Simulation summary

At the r2SCAN+rVV10 level, tetragonal Cu₂FeCl₄ (I-42m) shows an E_form of -0.81 eV per atom.
At the optB88-vdW level, tetragonal Ag₄TeSe₅ (I4/m) (remark: doubtful: it includes the strain energy of another functional's geometry) shows an E_form of -0.02 eV per atom.
According to GGA-PBEsol, tetragonal Li₂CdI₄ (P-42m) has an E_form of -1.11 eV per atom.
According to MS1, LiRh2NiC (P4/mmm) has an E_form of 0.02 eV per atom.
At the RPA@r2SCAN level, hexagonal TiIrPt (P6₃/mmc) shows an E_form of -0.80 eV per atom.
At the OFR2 level, tetragonal SrMgZnSi₂ (I-4m2) shows an E_form of -0.34 eV per atom.
According to optB86b-vdW, cubic KSrMgIn (F-43m) (remark: doubtful: it includes the strain energy of another functional's geometry) has an E_form of -0.04 eV per atom.
At the r2SCAN-L level, orthorhombic TiRh₂Zn (Pmmm) shows an E_form of -0.75 eV per atom.